DFT results

1. Bi₄Ti₃O₁₂ (bismuth titanate) (space group I4̄3d): DFT (PBEsol) heat of formation -2.13 eV/atom